Within DFT (PBEsol), calcite-type aluminium orthoborate is found to have a density of 3.59 g/cm³.